Computed values

At the DFT-r2SCAN level, Ba2CePtO6 (space group Fm-3m, No. 225) shows a Pt 5d orbital occupancy per atom of 7.5, a centroid of the occupied Pt 5d PDOS (E_VBM = 0) of -3.64 eV, an O 2p orbital occupancy per atom of 4.9 and a centroid of the occupied O 2p PDOS (E_VBM = 0) of -2.77 eV.
At the DFT-r2SCAN level, Cs2CdGe (space group Cmcm, No. 63) shows a Ge 4p orbital occupancy per atom of 4.0 and a centroid of the occupied Ge 4p PDOS (E_VBM = 0) of -1.12 eV.
According to r2SCAN+rVV10, CsLi2TeCl (space group I4mm) has a Cl 3p orbital occupancy per atom of 5.8 and a centroid of the occupied Cl 3p PDOS (E_VBM = 0) of -3.79 eV.
At the DFT-r2SCAN level, TaNb4Sn (space group C2/m, No. 12) shows a Sn 5p orbital occupancy per atom of 2.8 and a barycentre of the filled part of the Sn 5p band referenced to the Fermi energy of -3.31 eV.
At the r2SCAN+rVV10 level, Sb3Te (space group Cmcm, No. 63) shows a Te 5p orbital occupancy per atom of 4.1 and a barycentre of the filled part of the Te 5p band referenced to the Fermi energy of -3.54 eV.
According to r2SCAN+U+rVV10, MgV8O20 (space group Pm) has a V 3d orbital occupancy per atom of 2.9, a barycentre of the filled part of the V 3d band referenced to the Fermi energy of -4.95 eV, an O 2p orbital occupancy per atom of 4.7 and a barycentre of the filled part of the O 2p band referenced to the Fermi energy of -4.32 eV.
At the DFT-r2SCAN level, Ba5Ga6H2 (space group P-3c1) shows a Ba 5p orbital occupancy per atom of 6.0, a centroid of the occupied Ba 5p PDOS (E_VBM = 0) of -13.97 eV, a Ga 4s orbital occupancy per atom of 1.3, a centroid of the occupied Ga 4s PDOS (E_VBM = 0) of -5.32 eV, a Ga 4p orbital occupancy per atom of 2.5 and a centroid of the occupied Ga 4p PDOS (E_VBM = 0) of -2.11 eV.
According to r2SCAN+rVV10, SrBi2O4 (space group C2/m, No. 12) has a Bi 6s orbital occupancy per atom of 1.6, a centroid of the occupied Bi 6s PDOS (E_VBM = 0) of -8.15 eV, a Bi 6p orbital occupancy per atom of 1.6, a centroid of the occupied Bi 6p PDOS (E_VBM = 0) of -2.93 eV, an O 2p orbital occupancy per atom of 5.1 and a centroid of the occupied O 2p PDOS (E_VBM = 0) of -1.81 eV.
According to DFT-r2SCAN, Y3SnS6 (space group Cmc21, No. 36) has an Y 4d orbital occupancy per atom of 1.7, a Sn 5s orbital occupancy per atom of 1.5, a barycentre of the filled part of the Sn 5s band referenced to the Fermi energy of -7.15 eV, a Sn 5p orbital occupancy per atom of 1.9, a S 3p orbital occupancy per atom of 4.7 and a barycentre of the filled part of the S 3p band referenced to the Fermi energy of -3.17 eV.
At the r2SCAN+rVV10 level, Na2U3S8 (space group C2/m, No. 12) shows a U 6d orbital occupancy per atom of 2.5, a U 5f orbital occupancy per atom of 2.8, a centroid of the occupied U 5f PDOS (E_VBM = 0) of -1.43 eV, a S 3p orbital occupancy per atom of 4.4 and a centroid of the occupied S 3p PDOS (E_VBM = 0) of -2.72 eV.
At the DFT-r2SCAN level, SrRu2GeN (space group Cmcm, No. 63) shows a Ru 4d orbital occupancy per atom of 7.2, a barycentre of the filled part of the Ru 4d band referenced to the Fermi energy of -2.62 eV, a Ge 4s orbital occupancy per atom of 1.4, a barycentre of the filled part of the Ge 4s band referenced to the Fermi energy of -9.35 eV, a Ge 4p orbital occupancy per atom of 3.0 and a barycentre of the filled part of the Ge 4p band referenced to the Fermi energy of -3.42 eV.
At the r2SCAN+U level, SrLaCuGaO5 (space group Cc, No. 9) shows a La 5d orbital occupancy per atom of 1.1, a centroid of the occupied La 5d PDOS (E_VBM = 0) of -3.29 eV, a La 4f orbital occupancy per atom of 0.2, a centroid of the occupied La 4f PDOS (E_VBM = 0) of -2.38 eV, a Cu 3d orbital occupancy per atom of 9.2 and a centroid of the occupied Cu 3d PDOS (E_VBM = 0) of -3.58 eV.
According to DFT-r2SCAN, Ba2SrIr3O12 (space group Cm, No. 8) has a Ba 5p orbital occupancy per atom of 5.9, a barycentre of the filled part of the Ba 5p band referenced to the Fermi energy of -11.64 eV, an Ir 5d orbital occupancy per atom of 6.1, a barycentre of the filled part of the Ir 5d band referenced to the Fermi energy of -4.92 eV, an O 2p orbital occupancy per atom of 4.9 and a barycentre of the filled part of the O 2p band referenced to the Fermi energy of -3.50 eV.
According to r2SCAN+U, TlNpSbO6 (space group Imma, No. 74) has a Tl 6s orbital occupancy per atom of 1.9, a centroid of the occupied Tl 6s PDOS (E_VBM = 0) of -2.92 eV, a Tl 6p orbital occupancy per atom of 0.4, a centroid of the occupied Tl 6p PDOS (E_VBM = 0) of -2.39 eV, a Np 6d orbital occupancy per atom of 1.7 and a centroid of the occupied Np 6d PDOS (E_VBM = 0) of -3.34 eV.
At the DFT-r2SCAN level, Cu2InSe2S (space group Cc, No. 9) shows a Cu 3d orbital occupancy per atom of 9.6, a barycentre of the filled part of the Cu 3d band referenced to the Fermi energy of -2.17 eV, an In 5s orbital occupancy per atom of 1.0, a barycentre of the filled part of the In 5s band referenced to the Fermi energy of -6.42 eV, an In 5p orbital occupancy per atom of 1.6 and a Se 4p orbital occupancy per atom of 4.7.
According to DFT-r2SCAN, LaIrO5 (space group P-1, No. 2) has an O 2p orbital occupancy per atom of 4.7 and a barycentre of the filled part of the O 2p band referenced to the Fermi energy of -2.98 eV.
At the DFT-r2SCAN level, La2NiIr (space group P21/m, No. 11) shows an Ir 5d orbital occupancy per atom of 8.0 and a barycentre of the filled part of the Ir 5d band referenced to the Fermi energy of -2.58 eV.
At the DFT-r2SCAN level, La11Cu4Si6 (space group C2/m, No. 12) shows a La 5d orbital occupancy per atom of 2.2, a barycentre of the filled part of the La 5d band referenced to the Fermi energy of -1.77 eV, a La 4f orbital occupancy per atom of 0.1, a barycentre of the filled part of the La 4f band referenced to the Fermi energy of -1.36 eV, a Cu 3d orbital occupancy per atom of 9.6 and a barycentre of the filled part of the Cu 3d band referenced to the Fermi energy of -3.37 eV.
According to r2SCAN+U, Mg2TiO2(BO3) (space group Pbam) has a Ti 3d orbital occupancy per atom of 2.1, a centroid of the occupied Ti 3d PDOS (E_VBM = 0) of -3.17 eV, a B 2p orbital occupancy per atom of 1.0, a centroid of the occupied B 2p PDOS (E_VBM = 0) of -7.19 eV, an O 2p orbital occupancy per atom of 5.2 and a centroid of the occupied O 2p PDOS (E_VBM = 0) of -5.11 eV.
According to DFT-r2SCAN, TaPt3Zn2 (space group P4/mmm, No. 123) has a Ta 5d orbital occupancy per atom of 4.0, a barycentre of the filled part of the Ta 5d band referenced to the Fermi energy of -3.00 eV, a Pt 5d orbital occupancy per atom of 9.1, a barycentre of the filled part of the Pt 5d band referenced to the Fermi energy of -3.92 eV, a Zn 3d orbital occupancy per atom of 10 and a barycentre of the filled part of the Zn 3d band referenced to the Fermi energy of -7.58 eV.
According to DFT-r2SCAN, V3WIr4 (space group Cmmm, No. 65) has a V 3d orbital occupancy per atom of 3.8, a barycentre of the filled part of the V 3d band referenced to the Fermi energy of -2.21 eV, a W 5d orbital occupancy per atom of 4.9, a barycentre of the filled part of the W 5d band referenced to the Fermi energy of -3.19 eV, an Ir 5d orbital occupancy per atom of 7.9 and a barycentre of the filled part of the Ir 5d band referenced to the Fermi energy of -3.62 eV.
According to DFT-r2SCAN, CuP4I (space group P21, No. 4) has a Cu 3d orbital occupancy per atom of 9.7, a centroid of the occupied Cu 3d PDOS (E_VBM = 0) of -2.09 eV, a P 3p orbital occupancy per atom of 3.3, an I 5p orbital occupancy per atom of 5.5 and a centroid of the occupied I 5p PDOS (E_VBM = 0) of -2.20 eV.
According to DFT-r2SCAN, FrBiF6 (space group R-3, No. 148) has a Bi 6s orbital occupancy per atom of 0.9, a centroid of the occupied Bi 6s PDOS (E_VBM = 0) of -7.34 eV, a Bi 6p orbital occupancy per atom of 0.8, a centroid of the occupied Bi 6p PDOS (E_VBM = 0) of -2.84 eV, a F 2p orbital occupancy per atom of 5.6 and a centroid of the occupied F 2p PDOS (E_VBM = 0) of -0.95 eV.
According to r2SCAN+rVV10, CsNbBr6 (space group C2/c, No. 15) has a Cs 5p orbital occupancy per atom of 6.0, a centroid of the occupied Cs 5p PDOS (E_VBM = 0) of -6.60 eV, a Nb 4d orbital occupancy per atom of 3.6, a Br 4p orbital occupancy per atom of 5.3 and a centroid of the occupied Br 4p PDOS (E_VBM = 0) of -1.55 eV.